Computed values

Calculations on interstitial H in amorphous In-Si-Zn oxide (In:Si:Zn = 3:1:2) (charge -1, as a hydroxyl whose O is bonded to In at 2.17 Å, In at 2.19 Å, In at 2.28 Å, with the next O 1.5 Å from H) with r2SCAN meta-GGA (remark: a learned potential made the glass; this method's wavenumbers just missed their lab check) yield a harmonic wavenumber of the O–H stretching mode of 2662 cm-1, a bond length d(O-H) of 1.018 angstrom and a Bader charge of H of 0.63 e. Calculations on hydrogen interstitial defect in amorphous In-Ga-Zn oxide of metal composition In:Ga:Zn = 2:1:2 (q = -1, hydroxyl, d(O–Ga) = 2.10 Å, d(O–Zn) = 2.14 Å, d(O–In) = 2.19 Å, d(H···O) = 2.26 Å to the next O) with r2SCAN meta-GGA (remark: a learned potential made the glass; this method's wavenumbers just missed their lab check) yield a harmonic wavenumber of the O–H stretching mode of 3547 cm-1, a bond length d(O-H) of 0.971 angstrom and a Bader charge of H of 0.53 e. Calculations on interstitial H in amorphous In-Y oxide (In:Y = 5:1) (charge +1, as a hydroxyl whose O is bonded to In at 2.28 Å, In at 2.29 Å, Y at 2.41 Å, with the next O 1.66 Å from H) with r2SCAN meta-GGA (remark: a learned potential made the glass; this method's wavenumbers just missed their lab check) yield a harmonic wavenumber of the O–H stretching mode of 2908 cm-1, a bond length d(O-H) of 1.004 angstrom and a Bader charge of H of 0.61 e. Calculations on a-In-Hf-O (In:Hf = 5:1) containing an H_i defect (charge +1, H bonded to an O whose neighbours are Hf at 2.17 Å, In at 2.20 Å, In at 2.26 Å, next O at 1.42 Å from the H) with r2SCAN meta-GGA (remark: a learned potential made the glass; this method's wavenumbers just missed their lab check) yield a harmonic wavenumber of the O–H stretching mode of 2189 cm-1, a bond length d(O-H) of 1.046 angstrom and a Bader charge of H of 0.63 e. With r2SCAN meta-GGA, we obtain for a-Sn-Zn-O (Sn:Zn = 2:1) containing an H_i defect (charge state +1, OH group bound to Zn (1.99 Å) and Sn (2.09 Å) through O, H···O distance to the next O 1.7 Å) (remark: a learned potential made the glass; this method's wavenumbers just missed their lab check) a harmonic wavenumber of the O–H stretching mode of 3224 cm-1, a bond length d(O-H) of 0.991 angstrom and a Bader charge of H of 0.62 e.